compound  space group  system  functional  remark  result
Mo3Si (trimolybdenum silicide)  Pm-3n, cubic  Ta impurity, rich limits set by the pure elements or spontaneous vacancies, ignoring other compounds  RPBE on r2SCAN geometries  the same calculation in r2SCAN missed its lab check; this route is in doubt  equilibrium activation energy of diffusion by Mo vacancies, from its most stable site (Mo-rich) 5.04 eV; equilibrium activation energy of diffusion by Mo vacancies, from its most stable site (Si-rich) 4.63 eV
Al1 Mo3  Pm-3n, cubic  Pt impurity, rich limits set by the pure elements or spontaneous vacancies, ignoring other compounds  r2SCAN meta-GGA  this method missed its lab check; this route is in doubt  equilibrium activation energy of diffusion by Mo vacancies, from its most stable site (Mo-rich) 6.46 eV; equilibrium activation energy of diffusion by Mo vacancies, from its most stable site (Al-rich) 5.50 eV